Relaxed structures from a DFT study of NH2NH adsorbed on Mo(321) precovered with 12.6 NH per nm²

They can include metastable forms and reference structures, such as a clean host or a free molecule. Learned potentials proposed many of the starting structures, and made any amorphous part.

A slab (H17Mo66N16), relaxed in rev-vdW-DF2 with the first 30 atoms held:
99
Lattice="9.9571 0 0 -1.9914 11.1768 0 0 0 25" pbc="T T F"
Mo 0 0 6
Mo 7.966 1.863 6
Mo 5.974 3.726 6
Mo 3.983 5.588 6
Mo 1.991 7.451 6
Mo 0 9.314 6
Mo 2.987 0.532 6.841
Mo 0.996 2.395 6.841
Mo 8.961 4.258 6.841
Mo 6.97 6.121 6.841
Mo 4.978 7.983 6.841
Mo 2.987 9.846 6.841
Mo 5.974 1.065 7.683
Mo 3.983 2.927 7.683
Mo 1.991 4.79 7.683
Mo 0 6.653 7.683
Mo 7.966 8.516 7.683
Mo 5.974 10.379 7.683
Mo 8.961 1.597 8.525
Mo 6.97 3.46 8.525
Mo 4.978 5.322 8.525
Mo 2.987 7.185 8.525
Mo 0.996 9.048 8.525
Mo -0.996 10.911 8.525
Mo 3.983 0.266 9.366
Mo 1.991 2.129 9.366
Mo 0 3.992 9.366
Mo 7.966 5.854 9.366
Mo 5.974 7.717 9.366
Mo 3.983 9.58 9.366
Mo 6.968 0.807 10.194
Mo 4.974 2.671 10.194
Mo 2.975 4.532 10.191
Mo 0.978 6.4 10.185
Mo -1.01 8.266 10.182
Mo 6.962 10.135 10.182
Mo 0.008 1.326 11.047
Mo 5.969 5.044 11.049
Mo 3.973 6.904 11.04
Mo 1.991 8.76 11.043
Mo 0.011 10.634 11.041
Mo 7.964 3.192 11.053
Mo 4.997 0.015 11.909
Mo 2.991 1.885 11.917
Mo 0.993 3.756 11.915
Mo -0.999 5.611 11.899
Mo 6.967 7.487 11.905
Mo 4.987 9.33 11.911
Mo 8.075 0.528 12.782
Mo 6.076 2.375 12.772
Mo 4.061 4.224 12.806
Mo 2.059 6.067 12.802
Mo 0.065 7.921 12.806
Mo 8.063 9.836 12.784
Mo 1.028 1.202 13.629
Mo 8.984 3.033 13.641
Mo 6.978 4.913 13.65
Mo 4.943 6.741 13.621
Mo 2.938 8.6 13.617
Mo 0.949 10.436 13.614
N 7.144 1.516 14.342
N 5.29 3.501 14.286
N 3.261 5.358 14.317
N 1.259 7.195 14.324
N -0.718 9.082 14.295
N 7.14 10.819 14.345
Mo 5.73 9.283 14.365
Mo 3.713 11.167 14.378
Mo 3.767 1.804 14.46
Mo -0.254 5.617 14.535
Mo 7.7 7.461 14.497
Mo 1.815 3.708 14.552
N 2.319 0.5 15.097
N 0.329 2.39 15.127
N 8.273 4.25 15.128
N 6.256 6.15 15.115
N 4.309 8.027 15.091
N 2.321 9.873 15.103
H 9.385 0.015 15.271
H 7.35 1.911 15.271
H 5.263 3.652 15.304
H 3.324 5.641 15.307
H 1.422 7.424 15.312
H -0.614 9.189 15.313
N 3.1 2.949 15.951
N -1.087 6.85 15.981
H 2.088 0.336 16.084
H 0.114 2.159 16.108
H 8.037 4.044 16.11
N 0.98 4.856 16.133
H 6.017 5.938 16.092
H 4.063 7.841 16.069
H 2.08 9.7 16.086
H 2.718 2.571 16.829
H 0.415 4.284 16.775
H 8.446 6.411 16.81
N 1.811 5.758 16.893
H 1.192 6.368 17.442
H 2.386 5.201 17.536

A slab (H17Mo66N16), relaxed in rev-vdW-DF2 with the first 30 atoms held:
99
Lattice="9.9571 0 0 -1.9914 11.1768 0 0 0 25" pbc="T T F"
Mo 0 0 6
Mo 7.966 1.863 6
Mo 5.974 3.726 6
Mo 3.983 5.588 6
Mo 1.991 7.451 6
Mo 0 9.314 6
Mo 2.987 0.532 6.841
Mo 0.996 2.395 6.841
Mo 8.961 4.258 6.841
Mo 6.97 6.121 6.841
Mo 4.978 7.983 6.841
Mo 2.987 9.846 6.841
Mo 5.974 1.065 7.683
Mo 3.983 2.927 7.683
Mo 1.991 4.79 7.683
Mo 0 6.653 7.683
Mo 7.966 8.516 7.683
Mo 5.974 10.379 7.683
Mo 8.961 1.597 8.525
Mo 6.97 3.46 8.525
Mo 4.978 5.322 8.525
Mo 2.987 7.185 8.525
Mo 0.996 9.048 8.525
Mo -0.996 10.911 8.525
Mo 3.983 0.266 9.366
Mo 1.991 2.129 9.366
Mo 0 3.992 9.366
Mo 7.966 5.854 9.366
Mo 5.974 7.717 9.366
Mo 3.983 9.58 9.366
Mo 6.964 0.807 10.194
Mo 4.969 2.677 10.178
Mo 2.975 4.536 10.185
Mo 0.98 6.403 10.186
Mo -1.011 8.26 10.189
Mo 6.955 10.133 10.188
Mo 7.965 3.187 11.046
Mo 5.975 5.047 11.049
Mo 3.98 6.917 11.042
Mo 1.991 8.77 11.049
Mo -0.002 10.639 11.037
Mo -0.002 1.319 11.051
Mo 4.984 0.024 11.889
Mo 2.994 1.881 11.903
Mo 0.997 3.755 11.905
Mo -0.995 5.605 11.911
Mo 6.966 7.49 11.911
Mo 4.981 9.34 11.927
Mo 8.049 0.501 12.818
Mo 6.057 2.355 12.779
Mo 4.061 4.217 12.785
Mo 2.081 6.091 12.787
Mo 0.069 7.94 12.789
Mo 8.047 9.832 12.79
Mo 1.039 1.226 13.622
Mo 8.955 3.007 13.624
Mo 6.957 4.91 13.64
Mo 4.948 6.747 13.621
Mo 2.959 8.631 13.636
Mo 0.961 10.458 13.62
N 7.14 1.561 14.348
N 5.264 3.489 14.294
N 3.281 5.358 14.288
N 1.264 7.202 14.302
N -0.707 9.094 14.286
N 7.174 10.815 14.366
Mo 5.674 0.03 14.477
Mo 3.763 1.845 14.465
Mo 1.758 3.748 14.516
Mo -0.23 5.565 14.455
Mo 7.714 7.461 14.506
Mo 5.757 9.278 14.46
N 2.321 0.534 15.099
N 0.313 2.423 15.118
N 8.282 4.248 15.098
N 6.265 6.147 15.115
N 4.297 7.988 15.107
N 2.278 9.87 15.126
H 7.314 2.028 15.249
H 5.268 3.68 15.306
H 3.392 5.477 15.304
H 1.284 7.4 15.311
H -0.609 9.188 15.307
H 7.567 11.139 15.26
N 3.003 3.053 15.932
N -1.001 6.773 15.918
H 2.095 0.361 16.086
H 0.127 2.232 16.112
H 8.084 4.105 16.096
H 6.035 5.94 16.095
H 4.068 7.746 16.079
H 2.015 9.664 16.097
N 4.938 10.465 16.103
H 8.281 0.729 16.41
H 4.424 9.828 16.718
H 2.612 2.648 16.793
H 8.577 6.376 16.788
N 7.733 0.1 17.006
H 7.09 0.721 17.517

A slab (H17Mo66N16), relaxed in rev-vdW-DF2 with the first 30 atoms held:
99
Lattice="9.9571 0 0 -1.9914 11.1768 0 0 0 25" pbc="T T F"
Mo 0 0 6
Mo 7.966 1.863 6
Mo 5.974 3.726 6
Mo 3.983 5.588 6
Mo 1.991 7.451 6
Mo 0 9.314 6
Mo 2.987 0.532 6.841
Mo 0.996 2.395 6.841
Mo 8.961 4.258 6.841
Mo 6.97 6.121 6.841
Mo 4.978 7.983 6.841
Mo 2.987 9.846 6.841
Mo 5.974 1.065 7.683
Mo 3.983 2.927 7.683
Mo 1.991 4.79 7.683
Mo 0 6.653 7.683
Mo 7.966 8.516 7.683
Mo 5.974 10.379 7.683
Mo 8.961 1.597 8.525
Mo 6.97 3.46 8.525
Mo 4.978 5.322 8.525
Mo 2.987 7.185 8.525
Mo 0.996 9.048 8.525
Mo -0.996 10.911 8.525
Mo 3.983 0.266 9.366
Mo 1.991 2.129 9.366
Mo 0 3.992 9.366
Mo 7.966 5.854 9.366
Mo 5.974 7.717 9.366
Mo 3.983 9.58 9.366
Mo 6.962 0.804 10.198
Mo 4.971 2.676 10.191
Mo 2.975 4.537 10.181
Mo 0.98 6.4 10.185
Mo -1.007 8.265 10.19
Mo 6.96 10.131 10.181
Mo 0.002 1.323 11.042
Mo 7.957 3.185 11.048
Mo 3.98 6.906 11.041
Mo 1.994 8.768 11.047
Mo 0.005 10.639 11.043
Mo 5.972 5.044 11.051
Mo 4.981 0.023 11.905
Mo 2.99 1.885 11.902
Mo 0.998 3.75 11.898
Mo -0.998 5.607 11.909
Mo 6.971 7.489 11.909
Mo 4.984 9.334 11.922
Mo 8.069 0.519 12.779
Mo 6.054 2.36 12.806
Mo 4.054 4.197 12.809
Mo 2.08 6.082 12.792
Mo 0.073 7.941 12.787
Mo 8.062 9.841 12.784
Mo 1.043 1.213 13.639
Mo 8.955 3.007 13.619
Mo 6.97 4.917 13.633
Mo 4.946 6.739 13.628
Mo 2.938 8.594 13.627
Mo 0.98 10.48 13.623
N 7.184 1.534 14.343
N 5.223 3.457 14.342
N 3.272 5.349 14.303
N 1.263 7.203 14.307
N -0.717 9.08 14.284
N 7.145 10.821 14.349
Mo -0.234 5.576 14.45
Mo 5.733 9.285 14.394
Mo 3.766 11.128 14.416
Mo 3.734 1.875 14.542
Mo 1.742 3.737 14.517
Mo 7.715 7.464 14.496
N 2.306 0.52 15.124
N 0.296 2.415 15.123
N 8.289 4.253 15.091
N 6.271 6.148 15.116
N 4.307 8.015 15.106
N 2.319 9.853 15.093
H 9.401 0.036 15.264
H 7.449 1.893 15.272
H 5.35 3.83 15.292
H 3.377 5.478 15.319
H 1.277 7.404 15.316
H -0.585 9.211 15.296
N -1.008 6.779 15.918
N 2.912 3.097 15.994
H 2.107 0.288 16.105
N 5.069 1.093 16.088
H 0.085 2.212 16.109
H 8.087 4.103 16.088
H 6.051 5.951 16.101
H 4.064 7.833 16.086
H 2.098 9.81 16.095
H 5.716 1.849 16.352
H 2.447 2.665 16.805
H 8.55 6.357 16.767
N 4.484 0.531 17.281
H 3.99 1.287 17.773
H 5.241 0.212 17.898
